Calculated properties

C14H20N2S2 (space group P-1)
functional: r2SCAN+rVV10
⟨V$_{Bader}$⟩(C): 9.4 Å^3
⟨V$_{Bader}$⟩(H): 6.4 Å^3
⟨V$_{Bader}$⟩(N): 10.5 Å^3
⟨V$_{Bader}$⟩(S): 28.4 Å^3

Cu11Mg4O15 (space group Pm)
functional: r2SCAN
C$_{44}$: 60.4 GPa
C$_{55}$: 36.9 GPa
C$_{66}$: 95.3 GPa
C$_{15}$: 7.7 GPa
C$_{25}$: 4.5 GPa
C$_{35}$: 4.4 GPa

K$_3$Tl$_4$InI$_8$ (space group R$\bar{3}$m)
functional: r2SCAN+rVV10
mean net atomic charge of K from Bader analysis: 0.82 e
mean net atomic charge of Tl from Bader analysis: 0.60 e
mean net atomic charge of In from Bader analysis: 0.63 e
mean net atomic charge of I from Bader analysis: -0.69 e

ScAuP$_2$ (space group P4/nmm)
functional: r2SCAN
reflectance dip wavelength: 460 nm
reflectance at the dip: 47 %

Pd$_4$Cu$_3$ (space group R$\bar{3}$m)
functional: r2SCAN
average imaginary part of the interband relative permittivity (800–2500 nm): 47

Y$_3$RhIr$_2$Ga$_2$Sn (space group Amm2)
functional: r2SCAN
R at λ = 450 nm: 53 %
R at λ = 550 nm: 46 %
R at λ = 633 nm: 47 %
R at λ = 650 nm: 51 %

Ti$_3$RhC (space group Imma)
functional: r2SCAN
ε″ (interband, 3 eV): 20
ε″ (interband, 5 eV): 10

Ti$_5$SiB$_2$ (space group I4/mcm)
functional: r2SCAN
ε″ (interband, 0.5 eV): 60
ε″ (interband, 0.75 eV): 40
ε″ (interband, 1 eV): 27
ε″ (interband, 1.25 eV): 21
ε″ (interband, 1.5 eV): 20
ε″ (interband, 2 eV): 21

Sr$_2$MgAu$_3$In$_4$ (space group P$\bar{4}$m2)
functional: r2SCAN
mean net atomic charge of Sr from Bader analysis: 1.42 e
mean net atomic charge of Mg from Bader analysis: 1.43 e
mean net atomic charge of Au from Bader analysis: -1.28 e
mean net atomic charge of In from Bader analysis: -0.10 e

LiH$_2$C$_5$O$_4$ (space group P$\bar{1}$)
functional: r2SCAN
effective mass of electrons: 7.90 m0

Tl$_2$PdCl$_6$ (space group Fm$\bar{3}$m)
functional: HSE06
calculated bandgap: 1.71 eV

Cs$_2$GaTiS$_4$ (space group Fddd)
functional: r2SCAN+rVV10 shifted to the HSE06 gap
a-axis refractive index at 589 nm: 2.63
n (E ∥ b, λ = 589 nm): 1.98
refractive index for 589 nm light polarised parallel to the c-axis: 1.99